We ran DFT-HSE06 on RhZnSn in F-43m and found that its bulk modulus is 120 GPa.